First-principles data

A Sc vacancy defect in cubic scandium oxide (6-coordinate Sc site, mean Sc–O bond length 2.12 Å, spin-only moments 1 μB (charge +2) and 0 μB (charge +1)) was studied in DD-r2SCAN (remark: the same atoms are lower as another defect; the spin is unsure; may be a broken-symmetry spin state; such values missed their lab check), where its luminescence band width at 0 K for capture of an electron by the defect with charge +2 equals 0.63 eV. Within r²SCAN, interstitial H in amorphous In-Sn oxide (In:Sn = 9:1) (mean over sites, Fermi level at the conduction band minimum, against ½H2) (remark: a learned potential made the glass; not checked against measurements; some of its traps are shallow in r2SCAN, and may ionise in a larger cell) is found to have a charged-state formation energy (q = -1) of 1.53 eV.